r2SCAN+rVV10 run on α-cristobalite SiO2(101) slab bearing 4.9 single silanols (≡Si-OH) per square nanometer of surface, band of the O-H stretch of weakly hydrogen-bonded OH bonded to Al and Si (one mode per cell) at the reacting site before the step Al-O-H* + Hf(NMe2)4 → Al-O-Hf(NMe2)3* + HNMe2 (earlier: AlMe3 monomer binds at O-H and loses Me as CH4, then H2O replaces the grafted group's Me with OH, releasing CH4 (twice)), computational cell 1.6 nm² in area (remark: such values missed their lab check in r2SCAN+rVV10; rough for a hydrogen-bonded group) finished: anharmonic wavenumber (Morse estimate) = 3394 cm-1
r2SCAN molecular dynamics run on monoclinic HfO2 (-111) slab, initially bare and then modified by exchanging O for 2 F (1.5 per nm²), recoil ejection of HfF from the surface, outward-normal kick to the whole HfF group incl. shared ligands, 6 Hf-O and 1 F-Hf bonds to the surface, Hf 1.93 Å below the highest atom, 1.31 nm² cell, 0 K, one trajectory, 25.41 eV recoil, departing fragment = kicked atoms plus ligands that stayed on them, minus any that broke away finished: magnetic moment within the departing fragment's atomic spheres (at 10.3 fs) = 0.00 μB, magnetic moment within the departing fragment's atomic spheres (at 21.68 fs) = 0.00 μB, magnetic moment within the departing fragment's atomic spheres (at 33.74 fs) = 0.00 μB, magnetic moment within the departing fragment's atomic spheres (at 46.84 fs) = 0.00 μB, magnetic moment within the departing fragment's atomic spheres (at 59.18 fs) = 0.00 μB, magnetic moment within the departing fragment's atomic spheres (at 73.9 fs) = 0.00 μB